r²SCAN ΔSCF gives an In atom (neighbours O at 2.03, 2.12, 2.27, 2.34 and 2.53 Å; H at 1.80 Å; nearest metal Ga at 3.08 Å; 1.8 Å from the defect) at an O vacancy with one H 3.5 Å away (charge -1; as H on metal; the missing O was bonded to 2 In and 1 Zn; the metals nearest to the vacant site are In at 1.6 Å, Zn at 1.7 Å, Zn at 1.8 Å, In at 3.6 Å and Zn at 4.0 Å) in amorphous In-Ga-Zn oxide (In:Ga:Zn = 2:1:2) (remark: not checked against measurements; a learned potential made the glass; metals trap two of the electrons, and in HSE06 such forms are almost never as stable as charge +1; without the cell's charged background, about 0.2 eV higher per unit of positive charge) an In 3d core-level shift (CLS) from the mean In binding energy in the pristine film of 0.14 eV.

r²SCAN ΔSCF gives an In atom (with a share of the trapped electrons; neighbours O at 2.13, 2.20, 2.23, 2.23 and 2.42 Å; nearest metal Ga at 3.07 Å; 1.98 Å from the defect) at an O vacancy (charge 0; the missing O was bonded to 3 In and 1 Ga; nearest metals Ga at 1.6 Å, In at 2.0 Å, In at 2.6 Å, In at 2.6 Å and In at 3.6 Å) in a-In–Ga–Zn–O with cation ratio In:Ga:Zn = 3:2:1 (remark: not checked against measurements; a learned potential made the glass) an In 3d core-level shift (CLS) from the mean In binding energy in the pristine film of -0.20 eV.

HSE06 ΔSCF on r²SCAN geometries predicts that an In atom (with a share of the trapped electrons; neighbours O at 2.06, 2.21, 2.22, 2.24 and 2.29 Å; nearest metal In at 3.03 Å; 2.75 Å from the defect) at interstitial H (charge -1; as a hydroxyl; nearest metals Zn at 2.5 Å, In at 2.6 Å, In at 2.8 Å, In at 2.9 Å and In at 3.3 Å) in a-In–Ga–Zn–O with cation ratio In:Ga:Zn = 10:1:1 (remark: not checked against measurements; a learned potential made the glass; it may ionize in a larger cell; metals trap two of the electrons, and in HSE06 such forms are almost never as stable as charge +1; without the cell's charged background, about 0.2 eV higher per unit of positive charge) has an In 3d core-level shift (CLS) from the mean In binding energy in the pristine film of -0.44 eV.

HSE06 ΔSCF on r²SCAN geometries predicts that an In atom (with a share of the trapped electrons; neighbours O at 2.10, 2.16, 2.21, 2.32 and 2.43 Å; nearest metal In at 2.93 Å; 2.58 Å from the defect) at interstitial H (charge -1; as a hydroxyl; nearest metals Ga at 2.5 Å, In at 2.6 Å, In at 2.6 Å, Ga at 2.6 Å and In at 3.1 Å) in a-In–Ga–Zn–O with cation ratio In:Ga:Zn = 3:1:1 (remark: not checked against measurements; a learned potential made the glass; metals trap two of the electrons, and in HSE06 such forms are almost never as stable as charge +1; without the cell's charged background, about 0.2 eV higher per unit of positive charge) has an In 3d core-level shift (CLS) from the mean In binding energy in the pristine film of -0.02 eV.

r²SCAN ΔSCF gives an In atom (neighbours O at 2.09, 2.09, 2.14, 2.18 and 2.21 Å; nearest metal Ga at 3.25 Å; 2.48 Å from the defect) at interstitial H (charge +1; as a hydroxyl; nearest metals Zn at 2.4 Å, In at 2.5 Å, Zn at 2.6 Å, Ga at 2.8 Å and Zn at 3.5 Å) in a-In–Ga–Zn–O with cation ratio In:Ga:Zn = 1:3:2 (remark: not checked against measurements; a learned potential made the glass; without the cell's charged background, about 0.2 eV higher per unit of positive charge) an In 3d core-level shift (CLS) from the mean In binding energy in the pristine film of 0.38 eV.

HSE06 ΔSCF predicts that an In atom (bonded to 5 O at 2.07 to 2.25 Å; bonded to the added O; 0.6 Å into the amorphous InGaZn4O7 from the interface) at interstitial O (charge -2; 2.2 Å into the amorphous InGaZn4O7 from the interface) in a stack of amorphous InGaZn$_{4}$O$_{7}$ capped with amorphous Al$_{2}$O$_{3}$ (remark: atoms' shifts narrowly missed their lab check; one small model of the interface; includes a wider rearrangement of the stack) has a change in the same atom's In 3d binding energy on introducing the defect of -0.89 eV.

HSE06 ΔSCF predicts that an In atom (bonded to 5 O at 2.02 to 2.15 Å; 4.2 Å from the defect's centre; 4.7 Å into the amorphous InGaZnO4 from the interface) at interstitial O (charge +1; spin moment 1 μB; 2.7 Å into the amorphous InGaZnO4 from the interface) in a stack of amorphous InGaZnO$_{4}$ capped with amorphous SiO$_{2}$ (remark: atoms' shifts narrowly missed their lab check; one small model of the interface; the mean of any spin-split line; includes a wider rearrangement of the stack) has a change in the same atom's In 3d binding energy on introducing the defect of 0.15 eV.

HSE06 ΔSCF gives an In atom (bonded to 5 O at 2.13 to 2.23 Å; 4.7 Å from the defect's centre; 6.1 Å into the amorphous In2O3 from the other interface) at N on O's site with added H (charge +6; 4.6 Å into the amorphous In2O3 from the interface) in a stack of amorphous In$_{2}$O$_{3}$ capped with amorphous HfO$_{2}$ (remark: atoms' shifts narrowly missed their lab check; one small model of the interface; includes a wider rearrangement of the stack; an unsure alignment; atoms move off their sites) an In 3d binding energy shift relative to the average inside the defect-free amorphous In$_{2}$O$_{3}$ of 0.88 eV.

r²SCAN ΔSCF gives an In atom (with a share of the trapped electrons; neighbours O at 2.20, 2.22, 2.23 and 2.40 Å; nearest metal In at 2.94 Å; 3.37 Å from the defect) at interstitial H (charge -1; as a hydroxyl; nearest metals In at 2.4 Å, In at 2.7 Å, In at 2.7 Å, In at 3.3 Å and In at 3.4 Å) in amorphous In-Zn oxide (In:Zn = 2:1) (remark: not checked against measurements; a learned potential made the glass; it may ionize in a larger cell; metals trap two of the electrons, and in HSE06 such forms are almost never as stable as charge +1; without the cell's charged background, about 0.2 eV higher per unit of positive charge) an In 3d core-level shift (CLS) from the mean In binding energy in the pristine film of -0.35 eV.

r²SCAN ΔSCF gives the nearest metal to an H on metal at an O vacancy holding one H (charge +1) in a-In–Ga–Zn–O with cation ratio In:Ga:Zn = 2:1:3 (remark: not checked against measurements; a learned potential made the glass; without the cell's charged background, about 0.2 eV higher per unit of positive charge; some sites include a lasting rearrangement of the glass) a ΔE$_{B}$(In 3d) relative to the In average in the defect-free film (mean of 7 sites where the atom is In) of 0.18 eV, an In 3d CLS (min. of 7 In sites, site BE minus average In BE in the defect-free film) of -0.24 eV, an In 3d core-level binding energy shift relative to the In average in the defect-free film (maximum over 7 sites where the atom is In) of 0.55 eV, a mean In 3d binding-energy shift of the 4 sites coordinated by 4 O and 1 H, referenced to the mean for In in the defect-free film of 0.29 eV, a mean In 3d binding-energy shift of the 3 sites coordinated by 5 O and 1 H, referenced to the mean for In in the defect-free film of 0.04 eV and a ΔE$_{B}$(Zn 2p) relative to the Zn average in the defect-free film (mean of 10 sites where the atom is Zn) of 0.32 eV.

r²SCAN ΔSCF gives an In atom (neighbours O at 2.18, 2.19, 2.19, 2.21 and 2.23 Å; H at 1.96 Å; nearest metal In at 3.05 Å; 1.96 Å from the defect) at interstitial H (charge -1; as H on metal; nearest metals In at 2.0 Å, In at 2.0 Å, Zn at 2.6 Å, Zn at 3.0 Å and Ga at 3.2 Å) in a-In–Ga–Zn–O with cation ratio In:Ga:Zn = 5:1:3 (remark: not checked against measurements; a learned potential made the glass; usually not the lowest form at this charge; without the cell's charged background, about 0.2 eV higher per unit of positive charge) an In 3d core-level shift (CLS) from the mean In binding energy in the pristine film of 0.07 eV.

r²SCAN ΔSCF predicts that an In atom (with a share of the trapped electrons; neighbours O at 2.17, 2.20 and 2.36 Å; nearest metal Zn at 2.91 Å; 2.06 Å from the defect) at an O vacancy holding one H (charge -1; as H on metal; the missing O was bonded to 2 In and 2 Zn; nearest metals Zn at 1.7 Å, Zn at 2.0 Å, In at 2.1 Å, In at 2.1 Å and In at 3.1 Å) in a-In–Ga–Zn–O with cation ratio In:Ga:Zn = 1:1:2 (remark: not checked against measurements; a learned potential made the glass; it may ionize in a larger cell; metals trap two of the electrons, and in HSE06 such forms are almost never as stable as charge +1; without the cell's charged background, about 0.2 eV higher per unit of positive charge) has an In 3d core-level shift (CLS) from the mean In binding energy in the pristine film of -0.53 eV.

LAK ΔSCF on r²SCAN geometries gives an In atom (neighbours O at 2.09, 2.11, 2.22, 2.25, 2.27 and 2.47 Å; nearest metal Zn at 3.12 Å; 3.2 Å from the defect) at interstitial H (charge +1; as a hydroxyl; nearest metals In at 2.6 Å, Zn at 2.6 Å, In at 2.6 Å, In at 2.7 Å and In at 3.2 Å) in amorphous ternary oxide containing indium and zinc in a mole ratio of 1 to 1 (remark: not checked against measurements; a learned potential made the glass; without the cell's charged background, about 0.2 eV higher per unit of positive charge) an In 3d core-level shift (CLS) from the mean In binding energy in the pristine film of 0.21 eV.

LAK ΔSCF on r²SCAN geometries gives an In atom (with a share of the trapped electrons; neighbours O at 2.13, 2.15, 2.31 and 2.49 Å; nearest metal Zn at 2.71 Å; 1.71 Å from the defect) at an O vacancy with one H 3.9 Å away (charge -1; as H on metal; the missing O was bonded to 1 In and 3 Zn; the metals nearest to the vacant site are In at 1.7 Å, Zn at 1.8 Å, In at 2.4 Å, In at 2.5 Å and Zn at 3.2 Å) in amorphous ternary oxide containing indium and zinc in a mole ratio of 1 to 2 (remark: not checked against measurements; a learned potential made the glass; it may ionize in a larger cell; metals trap two of the electrons, and in HSE06 such forms are almost never as stable as charge +1; includes a lasting rearrangement of the glass; without the cell's charged background, about 0.2 eV higher per unit of positive charge) an In 3d core-level shift (CLS) from the mean In binding energy in the pristine film of -0.13 eV.

r²SCAN ΔSCF predicts that an In atom (with a share of the trapped electrons; neighbours O at 2.13, 2.13, 2.23 and 2.33 Å; nearest metal In at 2.85 Å; 3.5 Å from the defect) at interstitial H (charge -1; as a hydroxyl; nearest metals Zn at 2.5 Å, In at 2.6 Å, In at 2.9 Å, In at 2.9 Å and In at 3.0 Å) in amorphous In-Zn oxide (In:Zn = 5:1) (remark: not checked against measurements; a learned potential made the glass; it may ionize in a larger cell; metals trap two of the electrons, and in HSE06 such forms are almost never as stable as charge +1; without the cell's charged background, about 0.2 eV higher per unit of positive charge) has an In 3d core-level shift (CLS) from the mean In binding energy in the pristine film of -0.29 eV.

LAK ΔSCF on r²SCAN geometries predicts that an In atom (with a share of the trapped electrons; neighbours O at 2.18, 2.19, 2.22, 2.31 and 2.49 Å; nearest metal Ga at 2.79 Å; 4.82 Å from the defect) at an O vacancy holding one H (charge -1; as H on metal; the missing O was bonded to 1 In and 2 Ga; nearest metals Ga at 1.7 Å, In at 2.0 Å, Ga at 3.0 Å, Ga at 3.5 Å and Ga at 3.5 Å) in amorphous ternary oxide containing indium and gallium in a mole ratio of 1 to 1 (remark: not checked against measurements; a learned potential made the glass; it may ionize in a larger cell; metals trap two of the electrons, and in HSE06 such forms are almost never as stable as charge +1; includes a lasting rearrangement of the glass; without the cell's charged background, about 0.2 eV higher per unit of positive charge) has an In 3d core-level shift (CLS) from the mean In binding energy in the pristine film of -0.58 eV.

HSE06 ΔSCF on r²SCAN geometries predicts that an In atom (with a share of the trapped electrons; neighbours O at 2.10, 2.13, 2.25 and 2.35 Å; nearest metal Ga at 2.65 Å; 1.73 Å from the defect) at an O vacancy with one H 2.6 Å away (charge -1; as H on metal; the missing O was bonded to 1 In, 1 Ga and 2 Zn; the metals nearest to the vacant site are Ga at 1.6 Å, In at 1.7 Å, Zn at 2.2 Å, Zn at 2.3 Å and Zn at 3.6 Å) in a-In–Ga–Zn–O with cation ratio In:Ga:Zn = 2:1:1 (remark: not checked against measurements; a learned potential made the glass; metals trap two of the electrons, and in HSE06 such forms are almost never as stable as charge +1; without the cell's charged background, about 0.2 eV higher per unit of positive charge) has an In 3d core-level shift (CLS) from the mean In binding energy in the pristine film of -0.34 eV.

LAK ΔSCF on r²SCAN geometries predicts that an In atom (with a share of the trapped electrons; neighbours O at 2.15, 2.22 and 2.33 Å; nearest metal Zn at 3.01 Å; 2.03 Å from the defect) at an O vacancy with one H 4.0 Å away (charge -1; as H on metal; the missing O was bonded to 2 In and 1 Ga; the metals nearest to the vacant site are Zn at 1.7 Å, In at 2.0 Å, In at 2.5 Å, Zn at 3.0 Å and Ga at 3.5 Å) in amorphous InGaZnO4 (cooled at 270 K/ps) (remark: not checked against measurements; a learned potential made the glass; it may ionize in a larger cell; metals trap two of the electrons, and in HSE06 such forms are almost never as stable as charge +1; without the cell's charged background, about 0.2 eV higher per unit of positive charge) has an In 3d core-level shift (CLS) from the mean In binding energy in the pristine film of -1.00 eV.

HSE06 ΔSCF on r²SCAN geometries predicts that an In atom (neighbours O at 2.04, 2.14, 2.18, 2.21 and 2.45 Å; H at 1.87 Å; nearest metal In at 3.27 Å; 1.87 Å from the defect) at an O vacancy holding one H (charge -1; as H on metal; the missing O was bonded to 3 In; nearest metals In at 1.7 Å, In at 1.9 Å, In at 2.2 Å, In at 3.3 Å and In at 3.7 Å) in non-crystalline In$_{2}$O$_{3}$ (remark: not checked against measurements; a learned potential made the glass; the structure isn't a minimum in HSE06; it may ionize in a larger cell; metals trap two of the electrons, and in HSE06 such forms are almost never as stable as charge +1; without the cell's charged background, about 0.2 eV higher per unit of positive charge) has an In 3d core-level shift (CLS) from the mean In binding energy in the pristine film of -0.44 eV.

LAK ΔSCF on r²SCAN geometries predicts that an In atom (with a share of the trapped electrons; neighbours O at 2.09, 2.11 and 2.25 Å; nearest metal In at 2.89 Å; 1.64 Å from the defect) at an O vacancy (charge 0; the missing O was bonded to 3 In; nearest metals In at 1.6 Å, In at 1.9 Å, In at 2.3 Å, In at 3.3 Å and In at 3.5 Å) in amorphous ternary oxide containing indium and gallium in a mole ratio of 2 to 1 (remark: not checked against measurements; a learned potential made the glass) has an In 3d core-level shift (CLS) from the mean In binding energy in the pristine film of -0.43 eV.

r²SCAN ΔSCF gives an In atom (neighbours O at 2.10, 2.17, 2.17 and 2.39 Å; H at 1.79 Å; nearest metal Zn at 3.02 Å; 1.79 Å from the defect) at an O vacancy with one H 2.7 Å away (charge -1; as H on metal; the missing O was bonded to 2 In and 2 Zn; the metals nearest to the vacant site are In at 1.7 Å, Zn at 1.9 Å, In at 2.0 Å, Zn at 2.7 Å and Ga at 3.6 Å) in amorphous In-Ga-Zn oxide (In:Ga:Zn = 5:1:6) (remark: not checked against measurements; a learned potential made the glass; it may ionize in a larger cell; metals trap two of the electrons, and in HSE06 such forms are almost never as stable as charge +1; without the cell's charged background, about 0.2 eV higher per unit of positive charge) an In 3d core-level shift (CLS) from the mean In binding energy in the pristine film of -0.17 eV.

HSE06 ΔSCF on r²SCAN geometries gives the ($\mathrm{C_{P}}$ + $\mathrm{Sn_{In}}$) complex in InP (indium monophosphide) (charge 0, atom: In with 1 C at 2.27 Å and 3 P at 2.59 to 2.60 Å, 2.3 Å from the defect) (remark: such values missed their lab check, which had only other elements; one k-point can split like atoms by about 0.3 eV) an E$_{B}$(In 3d) − E$_{B}$(In 3d, perfect crystal) of -0.14 eV.

LAK ΔSCF on r²SCAN geometries predicts that an In atom (neighbours O at 2.09, 2.11, 2.13, 2.19 and 2.19 Å; nearest metal Zn at 3.38 Å; 2.41 Å from the defect) at an O vacancy (charge +2; the missing O was bonded to 4 In; nearest metals In at 2.2 Å, In at 2.4 Å, In at 2.6 Å, Ga at 2.7 Å and In at 2.8 Å) in a-In–Ga–Zn–O with cation ratio In:Ga:Zn = 2:3:1 (remark: not checked against measurements; a learned potential made the glass; without the cell's charged background, about 0.2 eV higher per unit of positive charge) has an In 3d core-level shift (CLS) from the mean In binding energy in the pristine film of 0.46 eV.

HSE06 ΔSCF on r²SCAN geometries predicts that an In atom (with a share of the trapped electrons; neighbours O at 2.12, 2.14, 2.17 and 2.29 Å; nearest metal Ga at 2.66 Å; 1.8 Å from the defect) at an O vacancy (charge 0; the missing O was bonded to 1 In and 2 Ga; nearest metals Ga at 1.5 Å, In at 1.8 Å, Ga at 2.3 Å, Ga at 3.2 Å and Ga at 3.4 Å) in amorphous ternary oxide containing indium and gallium in a mole ratio of 1 to 5 (remark: not checked against measurements; a learned potential made the glass) has an In 3d core-level shift (CLS) from the mean In binding energy in the pristine film of -0.23 eV.

LAK ΔSCF on r²SCAN geometries gives an In atom (neighbours O at 2.07, 2.09, 2.11, 2.14 and 2.15 Å; nearest metal In at 2.96 Å; 2.2 Å from the defect) at an O vacancy (charge +2; the missing O was bonded to 4 In; nearest metals In at 2.2 Å, In at 2.5 Å, In at 2.5 Å, In at 2.6 Å and In at 3.1 Å) in a-In–Ga–Zn–O with cation ratio In:Ga:Zn = 4:1:1 (remark: not checked against measurements; a learned potential made the glass; without the cell's charged background, about 0.2 eV higher per unit of positive charge) an In 3d core-level shift (CLS) from the mean In binding energy in the pristine film of 0.50 eV.

LAK ΔSCF on r²SCAN geometries predicts that an In atom (with a share of the trapped electrons; neighbours O at 2.13, 2.19 and 2.25 Å; nearest metal Ga at 2.88 Å; 2.83 Å from the defect) at interstitial H (charge -1; as a hydroxyl; nearest metals Ga at 2.4 Å, Ga at 2.4 Å, In at 2.8 Å, Ga at 2.9 Å and Ga at 3.0 Å) in amorphous In-Ga-Zn oxide (In:Ga:Zn = 1:2:1) (remark: not checked against measurements; a learned potential made the glass; it may ionize in a larger cell; metals trap two of the electrons, and in HSE06 such forms are almost never as stable as charge +1; includes a lasting rearrangement of the glass; without the cell's charged background, about 0.2 eV higher per unit of positive charge) has an In 3d core-level shift (CLS) from the mean In binding energy in the pristine film of -0.91 eV.

r²SCAN ΔSCF gives a metal with a share of the trapped electrons at interstitial H (charge -1; with two electrons trapped on metals) in a-In–Ga–Zn–O with cation ratio In:Ga:Zn = 1:3:6 (remark: not checked against measurements; a learned potential made the glass; without the cell's charged background, about 0.2 eV higher per unit of positive charge; some sites may ionize in a larger cell; most sites include a lasting rearrangement of the glass; most sites are probably less stable than at charge +1) a ΔE$_{B}$(In 3d) relative to the In average in the defect-free film (mean of 17 sites where the atom is In) of -0.41 eV, an In 3d CLS (min. of 17 In sites, site BE minus average In BE in the defect-free film) of -1.02 eV, an In 3d core-level binding energy shift relative to the In average in the defect-free film (maximum over 17 sites where the atom is In) of -0.02 eV, an average In 3d chemical shift for indium bonded to 3 O (6 sites, relative to the mean indium binding energy in the defect-free film) of -0.21 eV, an average In 3d chemical shift for indium bonded to 4 O (10 sites, relative to the mean indium binding energy in the defect-free film) of -0.53 eV and a ΔE$_{B}$(Zn 2p) relative to the Zn average in the defect-free film (mean of 29 sites where the atom is Zn) of -0.10 eV.

HSE06 ΔSCF on r²SCAN geometries predicts that an In atom (neighbours O at 2.03, 2.14, 2.16, 2.16, 2.20 and 2.34 Å; nearest metal Ga at 2.99 Å; 3.33 Å from the defect) at interstitial H (charge +1; as a hydroxyl; nearest metals Ga at 2.6 Å, Ga at 2.6 Å, Ga at 2.7 Å, Ga at 3.1 Å and In at 3.3 Å) in amorphous ternary oxide containing indium and gallium in a mole ratio of 1 to 2 (remark: not checked against measurements; a learned potential made the glass; includes a lasting rearrangement of the glass; without the cell's charged background, about 0.2 eV higher per unit of positive charge) has an In 3d core-level shift (CLS) from the mean In binding energy in the pristine film of -0.23 eV.

r²SCAN ΔSCF gives a metal with a share of the trapped electrons at interstitial H (charge -1; with two electrons trapped on metals) in amorphous ternary oxide containing indium and gallium in a mole ratio of 3 to 1 (remark: not checked against measurements; a learned potential made the glass; without the cell's charged background, about 0.2 eV higher per unit of positive charge; most sites may ionize in a larger cell; some sites aren't minima in HSE06; most sites include a lasting rearrangement of the glass; most sites are probably less stable than at charge +1) a ΔE$_{B}$(In 3d) relative to the In average in the defect-free film (mean of 48 sites where the atom is In) of -0.41 eV, an In 3d CLS (min. of 48 In sites, site BE minus average In BE in the defect-free film) of -0.92 eV, an In 3d core-level binding energy shift relative to the In average in the defect-free film (maximum over 48 sites where the atom is In) of 0.11 eV, an average In 3d chemical shift for indium bonded to 3 O (11 sites, relative to the mean indium binding energy in the defect-free film) of -0.31 eV, an average In 3d chemical shift for indium bonded to 4 O (24 sites, relative to the mean indium binding energy in the defect-free film) of -0.39 eV and an average In 3d chemical shift for indium bonded to 5 O (13 sites, relative to the mean indium binding energy in the defect-free film) of -0.53 eV.